First-principles data

compound, space group, functional, volume [Å³/atom]
Co2Ir3, R-3m, DFT (r2SCAN), 13.1
Na5Li3Ti5O14, P1, DFT (r2SCAN), 10.6
Np2O4F, R-3m, DFT (r2SCAN), 13.5
AgPt2Te3, P-3m1, DFT (r2SCAN), 24.6